Simulation summary

KS (P-62m), neutral S vacancy (site 1 of 2), 36-atom cell by HSE06@PBE => theoretical largest energy gap near the Fermi level 2.624 eV, theoretical ε(lowest unoccupied) − ε(highest occupied) 2.624 eV
Li5PCl2 (No. 10), Na atom occupying a Li lattice site (site 4 of 5), 1-in-20 replacement by HSE06@PBE => theoretical largest energy gap near the Fermi level 2.379 eV, theoretical ε(lowest unoccupied) − ε(highest occupied) 2.379 eV